Simulation summary

| Formula | System | Functional | Remark | Barrier to permeation (highest point of the easiest path through the glass, relative to the free gas) [eV] | Barrier to diffusion (highest point of the easiest path through the glass, relative to the lowest site) [eV] |
|---|---|---|---|---|---|
| densified amorphous SiO2 | one H2O molecule, at one cell's bottleneck, in a ring of 10 Si and 10 O atoms, centred 1.91 Å from the nearest atom of the undisturbed glass, closest contact H to O 1.69 Å | rev-vdW-DF2 on r2SCAN+rVV10 geometries | not checked against measurements; the glass is a bond-switching model | 0.68 | 1.19 |